compound  space group  case  method  remark  result  observed
Y3PdAl3Si2  -  (10-10)-oriented film, thickness: approx. 12 Å, indexing: ordered cell, substitution: Gd for outermost Y  DFT-r2SCAN  -  calculated band gap Eg 0.00 eV  -
FeTaNbS6  P1  -  vdW-DF-cx  -  formation energy -1.11 eV/atom  -
ZrTi3Ni8  Immm  -  DFT-r2SCAN  -  avg. distance from Zr to its 10 NNs 2.617 Å  -
Ba2MnN4  Fmmm  -  DFT-PBEsol  doubtful: two programs disagree under PBEsol  total magnetic moment per atom 0.04 μB/atom  -
MgCdZn2Se4  Cm  -  DFT-PBEsol  -  volume per atom 24.8 Å³/atom  -
Ta7BiGa4C4  P-6m2  pair arrangement: intermediate  TM  doubtful: it includes the strain energy of another functional's geometry  pair association energy (negative favors association) -0.633 eV  -
Sr2TiRuO6  Fm-3m  -  MS-PBEl  -  total magnetic moment per atom 0.20 μB/atom  -
WAl3  C2/m  neutral interstitial hydrogen, 32-atom cell, W-rich growth conditions  DFT-PBEsol  -  formation energy 0.31 eV  -
MnNiGe  Pnma  -  DFT-HSE06  -  calculated band gap Eg 0.00 eV  -
Pd5Se2  C2/c  -  mBEEF  doubtful: it includes the strain energy of another functional's geometry  formation energy -0.19 eV/atom  -
TiPt2CuAl2  P2/m  (110) face, 3.8 Å thin film  DFT-HSE06  -  calculated band gap Eg 0.00 eV  -
manganese aluminum  Pm-3m  -  r²SCAN+rVV10  -  DOS near EF (about ±0.4 eV) 0.512 states/eV per atom; degree of spin polarisation around EF -37.59 %; largest atomic spin magnetic moment 3.347 μ_B  MnAl (τ, P4/mmm): ordered moment = 1.94 μB (for Mn)
HC2N3  Cmc2_1  (110) face, 11.6 Å thin film  HSE12s  -  calculated band gap Eg 4.63 eV  -
Sr2CuGe2O7  P-421m  (100) surface, 4.1 Å film  r²SCAN+D3(BJ)  -  ionization potential (IP) 5.22 eV  -
CuAgO2  I4_122  -  PBEsol+DMFT  -  largest persistent d-electron local moment in the paramagnet 0.355 μ_B; max. instantaneous d moment 0.867 μ_B; quasiparticle mass renormalization 1.483  -
NaBeP  P6_3/mmc  (11-20) face, 9.2 Å thin film  SOGGA  -  calculated minimum vertical band gap 1.725 eV  -
Sr4Cu4SOSe2F4  I4mm  -  SCAN+rVV10  doubtful: it includes the strain energy of another functional's geometry  formation energy -2.26 eV/atom  -
KCO2H  Cmcm  (100) face, 8.8 Å thin film  DFT-r2SCAN  -  ionization potential (IP) 7.07 eV  -
ordered In0.75Ga0.25Sb  Pmm2  neutral antimony interstitial, 32-atom host supercell, chemical potentials taken from the elemental phases  PET-OMAD-S (machine-learned potential)  -  formation energy 2.26 eV  -
Sc4RuZn  P4/mmm  (110) surface, 9.1 Å film  DFT-HSE06  -  work function 3.73 eV  -
Ni3Se4O10Cl2  C2/m  neutral Ni vacancy (site 2 of 2), 38-atom cell  DFT-HSE06  not the ground state  calculated widest band gap in the vicinity of the Fermi level 2.275 eV; calculated HOMO-LUMO energy gap ΔEHL 1.129 eV; total spin moment ms of the cell 8 μ_B; largest atomic spin magnetic moment 1.747 μ_B  -
ZrMn2Pd9  P4/mmm  -  DFT-r2SCAN  -  DOS near EF (about ±0.4 eV) 0.650 states/eV per atom; degree of spin polarisation around EF -3.99 %; largest atomic spin magnetic moment 4.092 μ_B  -
delta-Y4Zr3O12  -  (10-11) face, 9.6 Å thin film  DFT-r2SCAN  -  surface formation energy 1.44 J/m^2  -
MgV4S8  F-43m  (001) face, 9.7 Å thin film  DFT-PBEsol  -  mean nearest-neighbour (NN) spacing 2.324 Å; slab thickness between the outermost nuclei 7.913 Å; minimum interatomic distance 2.204 Å  -